InSiS3 (#162) by r²SCAN → splitting between the lowest and next conduction bands at the conduction band minimum 0.89 eV, smallest energy separation to the next band among states near the valence band maximum 0.26 eV, hole effective mass in the lightest direction 0.96 m_0, mh* along the heaviest direction 2.71 m_0, energy separation between the VBM and the opposite-spin valence band edge 0.00 eV, energy separation between the highest and second-highest valence bands at the VBM k-point 0.44 eV
chalcopyrite MgGeP2 by r2SCAN+rVV10 → ΔHf -0.39 eV atom⁻¹
Cu7Zn4Si (#2) by r²SCAN → atomic volume 12.2 Å^3/atom
orthorhombic Ni4Nb2O9 (#60) by a search for hops corrected in HSE06 (with a learned potential, which alone relaxed some or all structures) (remark: here with no correction for the supercell's size) → HSE06 migration energy for vacancy-mediated O diffusion along the most favorable pathway 1.90 eV
InGa12Al3N16 (I-43m), neutral N vacancy, N-rich by r²SCAN → ΔEf 3.14 eV
antiperovskite Fe3RhN by r²SCAN → atomic volume 11.3 Å^3/atom
Li3Cu4 (R3) by r²SCAN → atomic volume 12.3 Å^3/atom
Sr2Zn3As2O2 (#139) by HSE06 → ΔHf -1.39 eV atom⁻¹
SrSiN2 (P21/c) by the study of doping limits (r2SCAN, against HSE06's band edges) → n-type Fermi-level pinning position below the conduction band edge 0.44 eV, p-type pinning level E_pin − E_VBM 0.12 eV, higher of the two doping limits, each measured into the gap from its band edge 0.44 eV
SrCu7O12 (#204) by r²SCAN → ΔHf -0.85 eV atom⁻¹
DyMgAg (#189), (11-21) facet by RPBE → DFT-RPBE adsorption energy Ead of molecularly adsorbed N2 -1.12 eV
YPt2Al (#194), (10-12) facet by r²SCAN → E_surf 1.48 J m-2
Bi3AlO6 (#36) by HSE06 → calculated energy band gap 3.89 eV
Na3SiO3(NH2) (#2) by r²SCAN → hole self-trapping energy 0.93 eV, position of the hole polaron level relative to the valence band edge 2.37 eV
GaCr4Se8 (#216), (100) facet by r²SCAN (remark: on (100), nearest to Cr and Se) → E_ads(dissociated CH4, adjacent fragments, r2SCAN) 1.86 eV
Sr16Co7ScNb8O48 (#225), (100) facet, spin-restricted by r²SCAN → E_surf 1.32 J m-2